* AlBAs$_{2}$ in P$\bar{4}$m2, biaxially strained by +0.75% in the (001) plane: HSE06 (remark: without LO-TO splitting) maximum zone-center phonon frequency (no LO-TO splitting) 637 cm⁻¹
* Ti$_{2}$CN$_{4}$ in P$\bar{3}$m1: PET-MAD-S 1.6 (machine-learned potential) (remark: without LO-TO splitting) maximum zone-center phonon frequency (no LO-TO splitting) 2036 cm⁻¹